First-principles data

We ran PBEsol ΔSCF on r2SCAN+rVV10 geometries on a surface Ta atom (bonded to 10 Ta, and to Cl of the adsorbate; 0.1 Å above the adsorbate-free surface's top heavy atom; one of 9 alike) beside the adsorbed product of the step WCl4* → WCl3* + Cl* (earlier: WCl5 dissociates at its bond to Cl) on clean Ta(110) (surface coverage 0.81 nm⁻²) (remark: its lab check passed, but had no case like this; the product may have lower forms) and found that its Ta 4f7/2 core-level binding energy relative to E<sub>F</sub> (calibrated against one experimental peak) is 22.01 eV and its E<sub>B</sub>(Ta 4f7/2) − E<sub>B</sub>(substrate Ta 4f7/2) is 0.45 eV.